First-principles data

DFT (LDA) predicts that CuBiSeTe in R-3m (remark: doubtful: it includes the strain energy of another functional's geometry) has a formation energy of -0.08 eV/atom. AM05 predicts that Ca2CdPBi in Cmc21 (remark: doubtful: it includes the strain energy of another functional's geometry) has a formation energy of -0.75 eV/atom. DFT-r2SCAN gives rhombohedral Zr5Cd2C3 in R-3m, No. 166 a formation energy of -0.76 eV/atom. DFT (LDA) gives monoclinic Mg2CdGeO4 in Cm, No. 8 (remark: doubtful: it includes the strain energy of another functional's geometry) a formation energy of -1.72 eV/atom. MACE-MPA-0 (machine-learned potential) predicts that orthorhombic TiAlMo5 in Fmm2, No. 42 has a formation energy of -0.08 eV/atom. vdW-DF2 gives hexagonal Sr2NiAu in P6_3/mmc, No. 194 a formation energy of -0.52 eV/atom. PET-OMat-S (machine-learned potential) gives YSb2 in P4/nmm a formation energy of -0.68 eV/atom. DFT-PBEsol predicts that rhombohedral CsIBr6 in R-3, No. 148 has a formation energy of -0.66 eV/atom. rev-vdW-DF2 gives monoclinic Mg2MnCl6 in C2/m, No. 12 (ferromagnetic configuration) a formation energy of -1.77 eV/atom. DFT-HSE06 gives monoclinic KHCl2 in P2_1/m, No. 11 (remark: doubtful: it includes the strain energy of another functional's geometry) a formation energy of -1.29 eV/atom. DFT-HSE06 gives orthorhombic Li3SbTe4 in Cmmm, No. 65 (remark: doubtful: it includes the strain energy of another functional's geometry) a formation energy of -0.55 eV/atom. RPA@r2SCAN predicts that trigonal Ti3Mo3CN5 in P3m1, No. 156 has a formation energy of -0.88 eV/atom. DFT-HSE06 gives tetragonal yttrium disilicide (remark: doubtful: it includes the strain energy of another functional's geometry) a formation energy of -0.57 eV/atom. DFT-PBEsol predicts that orthorhombic BeZnSnGeP4 in Ama2, No. 40 (remark: doubtful: it relaxed to a cell whose proportions differ from the given one's by over 8%) has a formation energy of -0.17 eV/atom. vdW-DF-C09 gives LaBiO2 in R-3m a formation energy of -2.48 eV/atom. OFR2 gives orthorhombic UWB4 in Cmmm, No. 65 (remark: doubtful: it includes the strain energy of another functional's geometry) a formation energy of -0.49 eV/atom. DFT-r2SCAN predicts that orthorhombic CoPt6Fe5 in Cmmm, No. 65 (remark: doubtful: it includes the strain energy of another functional's geometry) has a formation energy of -0.32 eV/atom. DFT (LDA) gives hexagonal manganese germanium nitride in P6_3/mmc, No. 194 (remark: doubtful: it includes the strain energy of another functional's geometry) a formation energy of -0.15 eV/atom. DFT-r2SCAN gives monoclinic Ta2MoAl7Co in Cm, No. 8 a formation energy of -0.25 eV/atom. LAK predicts that monoclinic ordered Hf0.5Zr0.5Se3 in Pm, No. 6 (remark: doubtful: it includes the strain energy of another functional's geometry) has a formation energy of -1.10 eV/atom. DFT-r2SCAN predicts that PdCo2PtGe2 in P3m1 has a formation energy of -0.08 eV/atom. DFT-PBEsol gives tetragonal Mn2GeAl in P4/mmm, No. 123 a formation energy of -0.14 eV/atom. DFT-PBEsol gives tetragonal ordered PbS0.25Se0.75 in P4/mmm, No. 123 a formation energy of -0.53 eV/atom. MACE-MPA-0+D3(BJ) (machine-learned potential) gives monoclinic In6NP3As2 in Pm, No. 6 a formation energy of -0.10 eV/atom. r2SCAN+D3(BJ) predicts that orthorhombic SnF3Br in Pmmn, No. 59 has a formation energy of -2.12 eV/atom. mBEEF gives rhombohedral CAl4Br6O in R3m, No. 160 (remark: doubtful: it includes the strain energy of another functional's geometry) a formation energy of -0.83 eV/atom. DFT-PBEsol gives tetragonal MnNi6In in P4/mmm, No. 123 a formation energy of -0.08 eV/atom. MACE-MPA-0 (machine-learned potential) predicts that monoclinic Sr2Y2O2S3 in C2/m, No. 12 has a formation energy of -2.60 eV/atom. DFT-PBEsol gives MgZn3S3Te in P3m1 a formation energy of -0.80 eV/atom. LAK gives tetragonal YInOS2 in P4/nmm, No. 129 (remark: doubtful: it includes the strain energy of another functional's geometry) a formation energy of -2.15 eV/atom. PET-OMat-S (machine-learned potential) gives cubic Sc6SnGeN in F-43m, No. 216 a formation energy of -0.82 eV/atom. SevenNet-0 (machine-learned potential) gives tetragonal Mo2Cr3 in I4/mmm, No. 139 a formation energy of 0.00 eV/atom.